Simulation summary

DFT-r2SCAN run on Ga5P3Se3 [Cc] finished: r2SCAN electronic dielectric constant = 8.23
DFT-r2SCAN run on CaWO4 (calcium tungsten oxide) [I41/a] finished: r2SCAN electronic dielectric constant = 3.65; vs lab value: electronic permittivity 3.4 (in the basal plane)
DFT-r2SCAN run on Ruddlesden–Popper Zr2Ba3O7 finished: r2SCAN electronic dielectric constant = 4.27
DFT-r2SCAN run on La3Cu3Bi4 [I-43d] finished: r2SCAN electronic dielectric constant = 25.43
DFT-r2SCAN run on Cd2Sn2AsP3 [C2] finished: r2SCAN electronic dielectric constant = 11.52
DFT-r2SCAN run on baddeleyite-type niobium oxynitride finished: r2SCAN electronic dielectric constant = 9.40
DFT-r2SCAN run on wurtzite CdS [P63mc] finished: r2SCAN electronic dielectric constant = 5.40; vs lab value: electronic permittivity 5.4 (wurtzite)
DFT-r2SCAN run on Al4Ga2O9 [C2/m] finished: r2SCAN electronic dielectric constant = 3.21